DFT results

PBEsol gives the Σ3 (111)[1-10] symmetric tilt grain boundary in bcc Mo (pulled along its normal at 0 K with the lateral lattice held, 30-site bicrystal 4.5 Å across at its narrowest with boundaries 14 Å apart, 450 eV cutoff, strain counted from the clean bicrystal's length, tension positive) (remark: not fully relaxed) a normal stress (at 23.25% strain) of 27.5 GPa and a normal stress (at 24% strain) of 25.2 GPa.

r2SCAN+rVV10 gives the reaction O-H* + Hf(NMe2)4 → O-Hf(NMe2)3* + HNMe2 (Hf(NMe2)4 = tetrakis(dimethylamido)hafnium) on OH- and NH-terminated β-Si3N4(0001) (6.0 OH/nm², 6.0 NH/nm²) (1.50 nm² cell) (remark: the slab has a lower form) a Bader charge of the reacting O atom at the transition state of -1.53 e, a Bader charge of the reacting H atom at the transition state of 0.58 e, a Bader charge of the reacting Hf atom at the transition state of 2.39 e and a Bader charge of the reacting N atom at the transition state of -1.25 e.

rev-vdW-DF2 predicts that the reaction CH3C(CH3)(O)NC(CH3)N* → CH3C(CH3)NC(CH3)N* + O* on Cu(111) (remark: not checked against measurements) has a reaction energy (each species adsorbed separately) of 0.27 eV.

LAK on r2SCAN geometries gives an O atom (bonded to 2 Ga and 1 Zn at 1.82 to 1.91 Å) in InGaZnO4 (amorphous) (defect-free, quenched sample 8) (remark: such values missed their lab check; a learned potential made the glass) a quadrupole coupling C_Q of ¹⁷O of 4.91 MHz.

DD-RSH-CAM gives an Ir atom occupying a Si lattice site in sinoite (disilicon dinitride oxide) a zero phonon line (hole capture at charge -1) of 4.16 eV, a relaxation energy (hole capture at charge -1) of 1.07 eV, a mean phonon energy (hole capture at charge -1) of 83 meV, a classical barrier to nonradiative capture (hole capture at charge -1) of 2.22 eV, an emission peak if radiative (hole capture at charge -1) of 3.08 eV and an emission width at 300 K (hole capture at charge -1) of 0.73 eV.

transition-state theory on optB88-vdW//r2SCAN+rVV10 predicts that the reaction O-[C4H12NSi]* + Zr(NMe2)4 → O-Zr(NMe2)3* + [C4H12NSi]NMe2 (Zr(NMe2)4 = tetrakis(dimethylamido)zirconium) at a full inhibitor layer of bis(dimethylamino)dimethylsilane (bound by SiMe2(NMe2)2 + H* → SiC4H12N* + C2H7N; 2.1 per nm²) on amorphous SiO2 film surface with an areal OH density of 4.1/nm² (1.45 nm² cell, gas at 10 Pa) (remark: not checked against measurements; an unconfirmed saddle; one patch of a glass that a learned potential made; the slab has a lower form; with estimated vibrations) has a log10 of the rate constant of the reaction from the adsorbed state in s⁻¹ (250 °C) of -8.9.

DD-RSH-CAM gives a Mg atom occupying a C lattice site in 4H-silicon carbide in P6_3mc (on the 2a site with 4 Si neighbours at a mean 1.89 Å) (remark: a further charge may be stable) a highest stable charge of 4 e and a lowest stable charge of 0.00 e.

HSE06 predicts that W at an interstitial site in cubic yttria in Ia-3 (remark: a lower state may be missing; spin-orbit coupling matters here, and is left out; less sure for a partly filled d or f shell; an unsure finite-size correction; a charge may not be stable; the host's gap may be too narrow; this method missed its lab check) has a transition level above valence band (+6/+5) of 1.52 eV and a transition level below conduction band (+6/+5) of 4.13 eV.

HSE06 gives a Ru atom occupying a Zn lattice site in wurtzite zinc oxide in P6_3mc (in its lowest form at each charge) (remark: not checked against measurements) a lowest principal value of the elastic dipole (positive if it expands the crystal) (charge 0) of 5.0 eV, a middle principal value of the elastic dipole (positive if it expands the crystal) (charge 0) of 5.3 eV and a highest principal value of the elastic dipole (positive if it expands the crystal) (charge 0) of 7.2 eV.

RPBE//rev-vdW-DF2 predicts that BH2* dissociation to BH* + H* at the (10-15) surface of ruthenium (remark: not checked against measurements) has a reaction energy (each species adsorbed separately) of -0.20 eV.

r2SCAN+rVV10 predicts that a C atom (in C12H30HfN3; bonded to 2 H, N and C; one of 6 alike) of the adsorbed product of the step O-H* + Hf(NEt2)4 → O-Hf(NEt2)3* + HNEt2 on hydroxylated (0001) surface of α-Al2O3 with a bridging OH density of 15.3 nm⁻² (coverage 0.73 per nm²) (remark: the product may have lower forms) has a shortest bond length C-H of 1.09 Å, a longest bond length C-H of 1.10 Å, a bond length C-N of 1.47 Å, a bond length C-C of 1.53 Å and a height above the adsorbate-free surface's top heavy atom of 4.5 Å.

r2SCAN+rVV10 predicts that Zr(NEtMe)4 adsorbed on hydroxylated anatase TiO2(001), with 4.7 terminal OH per nm² (coverage 0.39 per nm², intact) (remark: the gap nearly closes, so it's sensitive to the cell and method; the real surface's reconstruction is left out; at best metastable, as a reacted form is lower in r2SCAN+rVV10) has a net Bader charge on the adsorbate of 0.29 e and a vacuum level shift on adsorption of -0.36 eV.

rev-vdW-DF2//r2SCAN+rVV10 gives the etch step *TaCl + *Cl → TaCl2(g) (the Ta is an adatom, and takes Cl from the terrace) on Ta(110) whose terrace holds 3.3 Cl atoms per nm² (1.23 nm² cell) (remark: not checked against measurements; the open-shell product is less sure) a reaction energy (to the separated products) of 5.53 eV and a desorption energy of the gaseous product of 5.68 eV.

r2SCAN on HSE06 geometries predicts that interstitial C in monoclinic ZrO2 in P21/c (charge +3, spin 1/2, about C1 symmetry, nucleus: O with 1 C at 1.35 Å and 3 Zr at 2.25 to 2.43 Å, 1.35 Å from the atom with the most spin) (remark: this charge is never the stable one) has a quadrupole coupling eQVzz/h of ¹⁷O of -7.74 MHz and a net spin on the atom (in its Voronoi cell) of 0.089 electrons.

HSE06 gives Mn at an interstitial site in 2H-tungsten diselenide in P6_3/mmc (remark: a lower state may be missing; less sure for a partly filled d or f shell; this method missed its lab check) a transition level above valence band (+2/+1) of 1.01 eV and a transition level below conduction band (+2/+1) of 0.50 eV.

ωB97X-D3(BJ) predicts that the product complex of the gas-phase reaction HN(CH3)2 + Si(OH)3(Si(OH)3) → SiH(OH)3 + Si(OH)3(N(CH3)2) (singlet; second reactant: a molecular model of an oxygen vacancy, which is an Si-Si bond; surface modeled: silica) has a Si-N distance (bond that the reaction forms) of 1.70 Å and a Si-N Mayer bond order (bond that the reaction forms) of 1.13.

rev-vdW-DF2 gives the band of the skeletal bend at C bonded to C and three F (mixed with the skeletal bend at Hf bonded to seven O; skeletal bend at C bonded to C and two O; the 4th highest in wavenumber of 4 such; one mode per cell) at the reacting site after the step OH* + CF3COOH → O2CCF3* + H2O on hydroxylated (-111) surface of monoclinic HfO2 with 2.3 terminal OH/nm² and 2.3 bridging OH/nm² (1.3 nm² cell) (remark: such values missed their lab check in r2SCAN+rVV10; the product may have lower forms) a harmonic wavenumber of 318 cm-1.

harmonic transition-state theory on RPBE//rev-vdW-DF2 gives the reaction Al(CH3CH(CH2)CH3)2(EtCp)* → Al(CH3CH(CH2)CH3)(EtCp)* + CH3CH(CH2)CH3* on Al/Ni-terminated NiAl(110) (remark: the reactant is unbound in this method, so this means little) a log10 of the forward rate constant in s⁻¹ (200 °C) of 9.9, a log10 of the forward rate constant in s⁻¹ (300 °C) of 10.3 and a log10 of the forward rate constant in s⁻¹ (400 °C) of 10.7.

LAK + Boltzmann transport with a constant mean free path predicts that B1 tantalum carbide (r2SCAN structure) (remark: not checked against measurements) has a transverse orbital magnetoresistance Δρ/ρ (averaged over three axes, with field times mean free path at 100 T nm) of 0.24 %, a transverse orbital magnetoresistance Δρ/ρ (averaged over three axes, with field times mean free path at 1000 T nm) of 10 %, a longitudinal orbital magnetoresistance Δρ/ρ (averaged over three axes, with field times mean free path at 100 T nm) of 0.098 % and a longitudinal orbital magnetoresistance Δρ/ρ (averaged over three axes, with field times mean free path at 1000 T nm) of 2.9 %.

r2SCAN + Boltzmann transport with a constant relaxation time predicts that Cd3 Y1 in Fm-3m (r2SCAN structure) (remark: this method missed its lab check on Hall coefficients for a constant mean free path) has an ordinary weak-field Hall coefficient at 295 K (negative if electron-like) of -4.06 ×10⁻¹⁰ m³/C.

transition-state theory on rev-vdW-DF2 predicts that H/W2N(001) (single adatom, clean surface, tetragonal β-Mo2N structure type) (remark: the same calculation in r2SCAN+rVV10 missed its lab check on barriers; the surface is metastable, as it has a lower form) has a rate per path of hopping in the easiest direction (25 °C) of 1.2e+08 s⁻¹, a rate per path of hopping in the easiest direction (100 °C) of 1.2e+09 s⁻¹, a rate per path of hopping in the easiest direction (250 °C) of 1.7e+10 s⁻¹ and a rate per path of hopping in the easiest direction (400 °C) of 7.9e+10 s⁻¹.

HSE06-D3(BJ)//r2SCAN+rVV10 with a ωB97M-V cluster correction predicts that the reaction Si2H6(g) → SiH3* + SiH3* (dissociative adsorption; SiH3 goes to the Si atom and SiH3 to the Ga atom) at the two atoms of one dimer (bare Si and bare Ga) on Si(001)-(2×1) with all other surface sites capped by H (2.36 nm² cell) (remark: r2SCAN+rVV10 missed its lab check on barriers) has an activation barrier (from the adsorbed state) of 0.65 eV, a transition-state energy (relative to the separated reactants) of 0.15 eV and an overall barrier (largest rise from any state to a later one) of 0.65 eV.

optB88-vdW//rev-vdW-DF2 gives surface decomposition of SiBr3* to SiBr2* + Br* on the Si termination of TiSi2(111) in the C54 phase (remark: not checked against measurements) a reaction energy (each species adsorbed separately) of -0.02 eV.

r2SCAN on r2SCAN+rVV10 geometries predicts that a surface Rh atom (bonded to H and 9 Rh, and to C of the adsorbate; 0.1 Å above the adsorbate-free surface's top heavy atom) beside reacted ZnEt2 (split into C2H5Zn (on Rh) and C2H5 (on Rh)) on pristine rhodium (111) substrate (coverage 1.01 per nm²) (remark: other products may be lower) has a Bader charge of Rh (ground state) of 0.03 e and a Bader charge of Rh (with the core hole, counting its charge) of -0.09 e.